DFT results

PBEsol gives Pt-site Ni (next to 10 Pt and 2 Sc) in Pt₇Sc (Fm3̄m, no. 225) (1/28 substitution) a D(E) averaged from about 0.4 eV below to about 0.4 eV above E_F of 0.963 states/eV per atom.